First-principles data

Crystal, Space group, System, Functional, Remark, Result, experiment
CsAuF6, R-3m, "(11-20) surface, 12.1 Å film", r2SCAN+rVV10, -, electron affinity 6.34 eV, -
Al6PAsSb4, P1, -, r²SCAN, -, lattice constant a 4.226 Å; lattice constant b 8.471 Å; lattice constant c 9.411 Å, -
PtIrGe, F-43m, "Pd_Pt center, on 1 of 8 sublattice sites", r²SCAN, -, lattice constant a 5.768 Å; mean distance from the doped site to its 4 nearest neighbours 2.495 Å; change in volume per atom -0.060 %, -
RhMg4Ca, Pmma, "Mg_Rh^{0} center, 24-atom supercell", optB86b-vdW, -, density of states within about 0.4 eV of the Fermi level 0.561 states/eV per atom, -
CoNi3B2, Fmm2, "Fe substituting for Co, 25% Fe", r²SCAN, -, density of states within about 0.4 eV of the Fermi level 0.682 states/eV per atom; spin polarisation near the Fermi level -31.05 %; largest spin moment on one atom 2.667 μB, -
Co4HfGe6, I-42m, -, PET-OMat-S (machine-learned potential), -, elastic constant C44 60.25 GPa; Poisson's ratio (Hill average) 0.287; longitudinal speed of sound in a polycrystal 5.132 km/s; transverse speed of sound in a polycrystal 2.803 km/s; elastic Debye temperature 377.2 K, -
CrB2 (chromium diboride), R-3m, "(11-20)-oriented surface, 8.7 Å thick film", TM, doubtful, work function 5.03 eV, "CrB2 (P6/mmm): work function = 3.36 eV (probably effective work function, thermionic emission)"
Ga3PdRh2Sc3, P31m, "Rh_Ga^{0} center, 27-atom supercell", r²SCAN, -, mean outward shift of the defect site's first shell of neighbours 0.003 Å; largest shift of a host atom 0.479 Å, -
NiNbAs (100) surface, Pnma, 6.2 Å thick film, PBEsol, -, surface energy 2.46 J/m2, -
InSbS, C2/m, "2D slab, 1 ML", r2SCAN+D3(BJ), -, mean electron effective mass 0.27 m_e, -
AlZnY2, Fm-3m, "V_Al^{0} center, 32-atom supercell", SG4, -, density of states within about 0.4 eV of the Fermi level 0.779 states/eV per atom, -
GaCo8 (001) surface, I4/mmm, 3.5 Å thick film, r²SCAN, -, net magnetic moment 1.68 μB/atom, -
Al2GaZnMg, I4mm, "Li_Mg center, on 1 of 5 sublattice sites", r²SCAN, -, substitution energy -0.40 eV, -
Ba4GeTeI2, P2/m, -, LDA, doubtful: it includes the strain energy of another functional's geometry, formation energy -1.47 eV/atom, -
CrMo4V8 (110) surface, C2/m, 7.6 Å thick film, PBEsol, -, work function 3.98 eV, -
Ni9FeZr2, P4/mmm, -, r2SCAN+rVV10, -, density of states within about 0.4 eV of the Fermi level 0.351 states/eV per atom; spin polarisation near the Fermi level -47.36 %; largest spin moment on one atom 3.352 μB, -